rMGGAC gives tetragonal As4BeCdGe2 (space group I-4, #82) a directionally averaged hole effective mass (harmonic mean) of 0.217 m_e.

r2SCAN predicts that rhombohedral Cu3KNa2P2 (space group R-3m, #166) has a directionally averaged hole effective mass (harmonic mean) of 0.327 m_e.

r2SCAN predicts that inverse perovskite InNTi3 (+3% uniaxial strain along [001]) has an energy relative to the unstrained structure of -4.317 meV per atom and an axial stress under uniaxial loading (tensile positive) of -1.381 GPa.

CAM-B3LYP gives tetragonal AuCuSb2Se4 (space group I-4, #82) a volume of 29.5 Å^3/atom.